Computed values

compound; space group; measured; method; formation energy [eV/atom]
AlS; R3m, no. 160; -; HSE06; -1.00
beta-AuSe; C2/m, no. 12; formation enthalpy -9.008 kJ/mol; rev-vdW-DF2; -0.06